[HSEsol] BaMnAs (P4/nmm), on the lattice of BaMnP: net magnetic moment μ = 1.30 Bohr magnetons per atom